{"formula": "B2NAs", "sg": "P-6m2", "xc": "PBE0@PBE", "theoretical band gap [eV]": 1.2}
{"formula": "BiNb2Ge2Sb", "sg": "P4mm", "xc": "PW91", "theoretical band gap [eV]": 0.0}
{"formula": "HfZn", "sg": "Pm-3m", "xc": "HSE03", "theoretical band gap [eV]": 0.0}
{"formula": "NbReMo2Se8", "sg": "Imm2", "xc": "GFN1-xTB (tight binding)", "remark": "doubtful: it relaxed to a cell whose proportions differ from the given one's by over 8%", "theoretical band gap [eV]": 0.4}
{"formula": "Sn2InTaO6", "sg": "P4/mmm", "xc": "HSE06@PBE", "theoretical band gap [eV]": 2.7}
{"formula": "rock-salt sodium bromide", "xc": "HSE06@PBE", "theoretical band gap [eV]": 5.1, "experimental value": "band gap 7.5 eV (rock-salt, approximate)"}
{"formula": "Li2TiF6", "sg": "P42/mnm", "case": "-1.5% uniaxial strain along [100], other dimensions held", "xc": "B3LYP", "theoretical band gap [eV]": 6.8}
{"formula": "chalcopyrite zinc tin phosphide", "case": "+0.8% isotropic strain within the (100) plane", "xc": "GGA-PBEsol", "theoretical band gap [eV]": 0.7, "experimental value": "unstrained ZnSnP2 (chalcopyrite, I-42d): band gap 1.66 eV (at Γ)"}